Simulation summary

According to vdW-DF-cx, AuLaSb2 in P4/nmm has a longitudinal wave velocity v_l of 3.52 km/s, a transverse speed of sound of 1.84 km/s and a θ_Debye of 207 K. At the r2SCAN meta-GGA level, CaHgSiO4·H2O in Cc shows an absolute value of the nuclear quadrupole coupling constant of mercury of 486 MHz and a highest NQR transition frequency for Hg of 246 MHz. At the r2SCAN with HSE06 band edges level, an Y-on-Si substitution in β-Si3N4 shows a ZPL of the conduction-band-to-defect transition (initial charge state 0) of 4.79 eV, a reorganisation energy λ for electron capture by a centre of charge 0 of 1.78 eV, a free-to-bound emission peak (radiative electron capture, initial q = 0) of 3.01 eV and a luminescence band width at 300 K for capture of an electron by the defect with charge 0 of 0.87 eV. According to r2SCAN + spin-orbit coupling, CrSeS in P21/m has an orbital moment μ_L of Cr with magnetisation parallel to [203] of -0.010 μ_B, an orbital moment μ_L of Se with magnetisation parallel to [203] of 0.007 μ_B, an orbital moment μ_L of S with magnetisation parallel to [203] of -0.003 μ_B, a m_orb(Cr) for M ∥ [1 0 −0.81] of -0.014 μ_B, a m_orb(Se) for M ∥ [1 0 −0.81] of 0.007 μ_B and a m_orb(S) for M ∥ [1 0 −0.81] of -0.002 μ_B. According to r2SCAN+U, IrCuF6 in P-1 has an absolute value of the nuclear quadrupole coupling constant of iridium of 669 MHz and a highest NQR transition frequency for Ir of 338 MHz. According to HSE06 hybrid DFT, CaK2AtO6 in Fm-3m has a maximum absolute site-projected moment within O spheres of 0.27 μ_B. According to r2SCAN+rVV10, defect chalcopyrite Al2HgTe4 has a mercury electric field gradient (V_zz) of 2.18 ×10²¹ V/m², a Hg quadrupolar asymmetry parameter η_Q of 0.00, an absolute value of the nuclear quadrupole coupling constant of mercury of 20.4 MHz and a highest NQR transition frequency for Hg of 10.2 MHz. At the r2SCAN+rVV10 level, NpH2P2O6 in P-3m1 shows a depth of the other spin channel's band edge below the valence band maximum of 1.62 eV and an opposite-spin conduction band edge above the CBM of 0.41 eV. At the r2SCAN meta-GGA level, Na2HgGe2S6 in Cc shows a mercury electric field gradient (V_zz) of -6.39 ×10²¹ V/m², a Hg quadrupolar asymmetry parameter η_Q of 0.14, an absolute value of the nuclear quadrupole coupling constant of mercury of 59.8 MHz and a highest NQR transition frequency for Hg of 30.0 MHz. At the r2SCAN meta-GGA level, 197Au Mössbauer spectroscopy of AuPdRhPu in Pmmm shows a quadrupole splitting ΔE_Q of Au of -1.63 mm/s, a gold electric field gradient (V_zz) of -15.4 ×10²¹ V/m² and an Au quadrupolar asymmetry parameter η_Q of 0.00. At the r2SCAN meta-GGA level, AlIn2Ir2NiTi3 in Amm2 shows an iridium electric field gradient (V_zz) of 24.1 ×10²¹ V/m² and an Ir quadrupolar asymmetry parameter η_Q of 0.57. According to r2SCAN+rVV10, Zn2Ba2I in R-3m has a ρλ along the worst axis of 196 ×10⁻¹⁶ Ω m². At the r2SCAN+rVV10 level, 193Ir Mössbauer spectroscopy of IrLa5Sb2 in Pnma shows a quadrupole splitting ΔE_Q of Ir of -1.75 mm/s, an iridium electric field gradient (V_zz) of -9.99 ×10²¹ V/m² and an Ir quadrupolar asymmetry parameter η_Q of 0.94. At the r2SCAN meta-GGA level, IrTiBa4O8 in Cmmm shows an absolute value of the nuclear quadrupole coupling constant of iridium of 575 MHz and a highest NQR transition frequency for Ir of 320 MHz. At the r2SCAN+rVV10 level, HgBrF5 in C2/c shows a mercury electric field gradient (V_zz) of -29.9 ×10²¹ V/m², a Hg quadrupolar asymmetry parameter η_Q of 0.24, an absolute value of the nuclear quadrupole coupling constant of mercury of 280 MHz and a highest NQR transition frequency for Hg of 141 MHz. According to r2SCAN meta-GGA, NbIr2Si in Cmcm has an iridium electric field gradient (V_zz) of 9.30 ×10²¹ V/m², an Ir quadrupolar asymmetry parameter η_Q of 0.30, an absolute value of the nuclear quadrupole coupling constant of iridium of 183 MHz and a highest NQR transition frequency for Ir of 93.1 MHz. At the r2SCAN meta-GGA level, 197Au Mössbauer spectroscopy of Ga2AuPtY in P4/nmm shows a quadrupole splitting ΔE_Q of Au of -0.19 mm/s. At the r2SCAN meta-GGA level, Ba2Pt2Al in C2/c shows a platinum electric field gradient (V_zz) of 30.4 ×10²¹ V/m² and a Pt quadrupolar asymmetry parameter η_Q of 0.44. At the r2SCAN + spin-orbit coupling level, P2S7 in P-1 shows a Seebeck coefficient S (undoped, DOS scattering, 900 K) of -595 μV/K. At the r2SCAN meta-GGA level, Ti2Pt2Cu in P4/mbm shows a platinum electric field gradient (V_zz) of 16.9 ×10²¹ V/m² and a Pt quadrupolar asymmetry parameter η_Q of 0.07. At the r2SCAN+rVV10 level, Np2OF8 in Immm shows an avg. Bader charge (Np) of 2.99 e, an avg. Bader charge (O) of -0.97 e and an avg. Bader charge (F) of -0.63 e. According to r2SCAN meta-GGA, MgS in R3m has a Miller's delta of 0.032 pm/V. According to HSE06 hybrid DFT, Hf on Ga's site next to a vacancy of O in beta-Ga2O3 in C2/m (remark: shallow levels aren't counted) has a minimum stable defect charge q of 1 e. According to r2SCAN meta-GGA, 193Ir Mössbauer spectroscopy of PdIr2Ca8 in Cm has a quadrupole splitting ΔE_Q of Ir of -1.67 mm/s, an iridium electric field gradient (V_zz) of -10.8 ×10²¹ V/m² and an Ir quadrupolar asymmetry parameter η_Q of 0.20.